compound & symmetry & system & method & on-site force constant (stiffest axis, with all other atoms held) [eV/Å²] & on-site force constant (middle axis, with all other atoms held) [eV/Å²] & on-site force constant (softest axis, with all other atoms held) [eV/Å²] \\
\hline
4H-SiC & P63mc & interstitial C next to interstitial H, 4H polytype, charge +1, Cs symmetry, atom: the defect's C, with 1 H, 1 C and 2 Si as neighbours & r²SCAN & 59.8 & 37.7 & 24.7 \\
diamond cubic elemental silicon & Fd-3m & N$_\text{i}$, charge +1, C2v symmetry, atom: the defect's N, with 3 Si as neighbours & r²SCAN & 29.4 & 27.4 & 3.57 \\